Within DFT-r2SCAN, Ca2LaNi8Pt (R-3m) is found to have a V/N of 15 Å^3/atom.
Rb2TaCl6 (I4/mmm) was studied in DFT-HSE06, where its calculated min. direct gap equals 1.37 eV.
Sc3RhAg2 (Cmmm) was studied in DFT-r2SCAN, where its absorption cross section per unit volume of a small sphere in water from 400 to 700 nm equals 25 μm²/μm³ and its absorption cross section per unit volume of a small sphere in water from 700 to 1350 nm equals 8.3 μm²/μm³.
Within DFT-r2SCAN, Y3ScMg6 (P21/m) is found to have a mean Bader charge on yttrium atoms of 0.96 e, a mean Bader charge on scandium atoms of 0.82 e and a mean Bader charge on magnesium atoms of -0.62 e.
Within r²SCAN+rVV10 shifted to the HSE06 gap, C26H46O4 (P-1) is found to have a photon energy at which the direct absorption coefficient reaches 1 μm⁻¹ of 4.64 eV, a calculated absorption onset relative to the band gap of 0.09 eV, a photon energy at which the direct absorption coefficient reaches 10 μm⁻¹ of 4.65 eV, a direct absorption coefficient at 589 nm of 0.00 per μm and a maximum theoretical PV efficiency for a 0.5-micrometer-thick absorber (direct absorption only) of 0.0 %.
CrFe4 (Fmmm) was studied in DFT-r2SCAN, where its absorption cross section per unit volume of a small sphere in water from 400 to 700 nm equals 12 μm²/μm³ and its absorption cross section per unit volume of a small sphere in water from 700 to 1350 nm equals 4.3 μm²/μm³.
Within DFT-r2SCAN, Mo2Ni6Ir (Fmmm) is found to have a lightness in the CIE L*a*b* color space of 84, a CIELAB a* (+ red, − green) of 0.00, a colour coordinate b* of -1 and a metric chroma C*ab of 1.
Within DFT-r2SCAN, Mg3(SO4)2(OH)2 (P43212) is found to have a hydrogen electric field gradient (Vzz) of 4.22 ×10²¹ V/m², an electric field gradient asymmetry η at the hydrogen nucleus of 0.04, an absolute value of eQV_zz/h at the hydrogen nucleus of 0.291 MHz, a H NQR frequency ν_NQR (highest line) of 0.222 MHz, a sulfur electric field gradient (Vzz) of 1.49 ×10²¹ V/m² and an electric field gradient asymmetry η at the sulfur nucleus of 0.86.